{"compound": "Sc2Zn2Zr", "space_group": "#127", "method": "r2SCAN", "volume per atom [Å³ per atom]": 19.9}